[hybrid DFT (HSE06)] model 2 of the a-SiO2/a-InGaZnO4 interface with a nearby O vacancy and added S, 1.3 Å from interface 2 on the amorphous InGaZnO4 side (remark: one site in one model; the glass itself may hold the carrier; includes a wider rearrangement of the stack; its depth differs with its charge; this method missed its lab check): trap energy E_T − E_V for the +2/0 transition, with respect to the a-InGaZnO4 valence band = 1.93 eV
[TASK] an O vacancy with added NH near the interface of amorphous Al2O3 on amorphous InGaZnO4, 5.1 Å into the amorphous Al2O3 from interface 1 (remark: one site in one model; a metastable level in HSE06; the glass itself may hold the carrier; the passivant doesn't stay bonded at the defect; the same calculation in HSE06 missed its lab check): trap energy E_T − E_V for the +2/+1 transition, with respect to the a-InGaZnO4 valence band = 0.54 eV